monoclinic Au2Cl3F [C2]
functional: HSE06+D3(BJ)
remark: doubtful: the cell and its end members may not have kept one structure
alloy formation enthalpy from the Cmce parent compounds AuF2 and AuCl2: -34.91 meV/atom